DFT results

r2SCAN shifted to the HSE06 gap run on rhombohedral K6AgF12 (potassium silver fluoride) (space group R-3) finished: theoretical absorption onset energy minus bandgap = 0.06 eV, direct absorption edge (α = 10 μm⁻¹) = 4.85 eV, direct-transition absorption coefficient α(589 nm) = 0.00 per μm, photovoltaic efficiency limit of a 0.5 μm film from direct optical transitions = 5.3 %